Calculated properties

Crystal	Space group	Case	Functional	Remark	Electronic density of states near the Fermi level (within about 0.2 eV) [states/eV per atom]
YbHgSn	P63mc	-1% biaxial strain in the (0001) plane	DFT (PBEsol)	doubtful	0.878